Calculated properties

phonons at Γ and the response to a field (r²SCAN) gives Ca3 Cd1 O4 (Pmmn) a zero-frequency dielectric constant ε(0) given to AMSET of 9.3 and an effective polar phonon frequency in energy units of 65 meV. phonons at Γ and the response to a field (r²SCAN+rVV10) gives BiGa2S4 (P4/nnc) a zero-frequency dielectric constant ε(0) given to AMSET of 14.3 and an effective polar phonon frequency in energy units of 29 meV. phonons at Γ and the response to a field (r²SCAN+rVV10) gives ZnPdF6 (R-3) a zero-frequency dielectric constant ε(0) given to AMSET of 6.3 and an effective polar phonon frequency in energy units of 45 meV. phonons at Γ and the response to a field (r²SCAN) predicts that Br5 Ca4 P1 (C2/m) (temperature: 300, bands: hse06, carriers: electrons, doping: 19) has a zero-frequency dielectric constant ε(0) given to AMSET of 7.3 and an effective polar phonon frequency in energy units of 29 meV. phonons at Γ and the response to a field (r²SCAN) predicts that Ag2 Mg1 Se4 Si1 (I-42m) has a zero-frequency dielectric constant ε(0) given to AMSET of 8.6 and an effective polar phonon frequency in energy units of 30 meV. phonons at Γ and the response to a field (r²SCAN+rVV10) gives 1T-zirconium disulfide (temperature: 600, bands: hse06, carriers: holes, doping: 19) a zero-frequency dielectric constant ε(0) given to AMSET of 30.0 and an effective polar phonon frequency in energy units of 43 meV. phonons at Γ and the response to a field (r²SCAN+U) gives CsCuO2 (Cmcm) a zero-frequency dielectric constant ε(0) given to AMSET of 6.9 and an effective polar phonon frequency in energy units of 20 meV. phonons at Γ and the response to a field (r²SCAN+rVV10) predicts that Cu1 Ga5 Te8 (P-42m) (temperature: 600, bands: hse06, carriers: holes, doping: 19) has a zero-frequency dielectric constant ε(0) given to AMSET of 13.2 and an effective polar phonon frequency in energy units of 23 meV. phonons at Γ and the response to a field (r²SCAN+rVV10) gives B1 Se3 Tl1 (Cc) a zero-frequency dielectric constant ε(0) given to AMSET of 19.8 and an effective polar phonon frequency in energy units of 9 meV. phonons at Γ and the response to a field (r²SCAN+rVV10) gives Mg1 Te3 Zn2 (Cc) a zero-frequency dielectric constant ε(0) given to AMSET of 9.2 and an effective polar phonon frequency in energy units of 28 meV. phonons at Γ and the response to a field (r²SCAN+rVV10) predicts that Ba1 In2 Sb4 (Pnma) has a zero-frequency dielectric constant ε(0) given to AMSET of 33.6 and an effective polar phonon frequency in energy units of 15 meV. phonons at Γ and the response to a field (r²SCAN) predicts that Ga1 In1 O5 Zn2 (P63/mmc) has a zero-frequency dielectric constant ε(0) given to AMSET of 10.3 and an effective polar phonon frequency in energy units of 65 meV. phonons at Γ and the response to a field (r²SCAN) predicts that wurtzstannite CZTS has a zero-frequency dielectric constant ε(0) given to AMSET of 11.1 and an effective polar phonon frequency in energy units of 35 meV. phonons at Γ and the response to a field (r²SCAN) gives Cd1 Cl6 Rb4 (R-3c) a zero-frequency dielectric constant ε(0) given to AMSET of 5.9 and an effective polar phonon frequency in energy units of 21 meV. phonons at Γ and the response to a field (r²SCAN) gives calcite-type gallium borate a zero-frequency dielectric constant ε(0) given to AMSET of 9.9 and an effective polar phonon frequency in energy units of 74 meV. phonons at Γ and the response to a field (r²SCAN) gives K1 Na1 Te1 (Pnma) a zero-frequency dielectric constant ε(0) given to AMSET of 8.1 and an effective polar phonon frequency in energy units of 19 meV.